Calculated properties

| Crystal | Functional | Remark | Valence offset (film less substrate) [eV] | Conduction offset (film less substrate) [eV] | experiment |
|---|---|---|---|---|---|
| tetragonal Ba3SiO5(112)/monoclinic HfSe3(001) | r²SCAN+rVV10 with HSE06 band edges | - | 0.400 | 4.51 | - |
| hexagonal WS2(0001)/rhombohedral LaAlO3(0001) | r²SCAN+rVV10 with HSE06 band edges | - | 1.79 | -1.95 | - |
| cubic AlAs(111)A/cubic GaAs(111)B, lattice match 3 | r²SCAN+rVV10 with HSE06 band edges | - | -0.648 | 0.0263 | the interface of GaAs with AlAs: valence band offset 0.5 eV (in size), conduction band offset 0.29 eV (AlAs's edge is the higher, 300 K) |
| orthorhombic GeSe(100)/tetragonal Nd2O2Te(101) | r²SCAN+rVV10 with HSE06 band edges | 4f levels left out | -0.383 | -1.22 | - |
| cubic MgSe2(100)/monoclinic HfO2(11-1) | r²SCAN+rVV10 with HSE06 band edges | - | 2.44 | -0.562 | - |
| tetragonal La2Pd2O5(110)/tetragonal SrCu2O2(100) | r²SCAN+rVV10 with HSE06 band edges | - | -0.570 | -0.803 | - |
| tetragonal MnF2(100)/monoclinic InNbO4(010) | r²SCAN+rVV10 with HSE06 band edges | - | 1.65 | 1.60 | - |
| orthorhombic SrHfO3(001)/tetragonal CuGaSe2(110) | r²SCAN+rVV10 with HSE06 band edges | - | -3.01 | 1.37 | - |